DFT results

Hartree-Fock run on Cu2HgCl2Br2 in C2 finished: volume = 33 Å³ per atom